Computed values

crystal  space group  case  experiment  functional  remark  result
Ruddlesden–Popper Ba3Hf2S7  I4/mmm, No. 139  applied [110]–[001] shear of +1.2%  -  PBEsol  -  harmonic mean of the directional hole effective masses 0.757 m_0; strain-induced change in total energy 0.281 meV/atom; shearing stress 0.294 GPa
tungsten trisulfide (WS3)  Pm-3m, No. 221  -  -  LDA  -  formation energy from the elements -0.13 eV per atom
Cd6S5Te  R3, No. 146  at p = 6 GPa  -  HSE06  -  unit-cell parameter a 7.131 angstrom; c-axis lattice parameter 20.15 angstrom; calculated density 5.402 g/cm^3; average nearest-neighbor distance 2.498 angstrom; min. Cd–1NN distance 2.462 angstrom; first-shell Cd bond distance (max.) 2.723 angstrom
PtV  Pm-3m, No. 221  -  -  r²SCAN+rVV10  -  formation energy from the elements -0.38 eV per atom
O11SrTa2V2  Cm, No. 8  -  -  HSE06  -  calculated band gap 4.20 eV
Co2CrMnZr2  Cmcm, No. 63  -3% isotropic strain within the (100) plane  -  PBEsol  -  magnetization M 0.17 Bohr magnetons per atom
CuLu3O6  P-1, No. 2  [010] axis strained uniaxially by -1.5%  -  r2SCAN  -  me* 1.65 m_0
CaIn7Ir2  I4/mmm, No. 139  -  -  PET-OMat-S (machine-learned potential)  -  bulk elastic modulus 65 GPa
SbSeU  P4/nmm, No. 129  -  a = 4.173, c = 8.681 Å (ZrSiS type)  PBEsol  -  calculated density 10.28 g/cm^3; average nearest-neighbor distance 2.882 angstrom; unit-cell parameter a 4.098 angstrom; c-axis lattice parameter 8.440 angstrom; average nearest-neighbor distance at the 5-coordinate Se site 2.934 angstrom
AsCu2K4Sb  Amm2, No. 38  -  -  LDA  -  harmonic mean of the directional hole effective masses 1.359 m_0
AsPaSe  P4/nmm, No. 129  -  -  mBEEF  doubtful  spin polarisation near the Fermi level 76.10 %
BaO6Pt2Sr  P3m1, No. 156  -  -  rev-vdW-DF2  doubtful: it includes the strain energy of another functional's geometry  formation energy from the elements -1.68 eV per atom